First-principles data

Compound, Theory, Remark, Rate constant k(25 °C) per path for descent of the step by the exchange mechanism [s⁻¹], Rate constant k(100 °C) per path for descent of the step by the exchange mechanism [s⁻¹], Rate constant k(250 °C) per path for descent of the step by the exchange mechanism [s⁻¹], Rate constant k(400 °C) per path for descent of the step by the exchange mechanism [s⁻¹]
isolated Bi adatom at the B-type step (triangular microfacet) on Au(111), transition-state theory on RPBE with r²SCAN+rVV10's prefactor, "the same calculation in r2SCAN+rVV10 missed its lab check on barriers; the prefactor is assumed, and may be tenfold off", 1.2e+09, 5.3e+09, 2.8e+10, 7e+10